Computed values

When L12 CdPt₃(111) surface (9.2 Å film) is calculated with SevenNet-l3i5 (machine-learned potential), the surface energy per unit area is 1.28 J/m^2.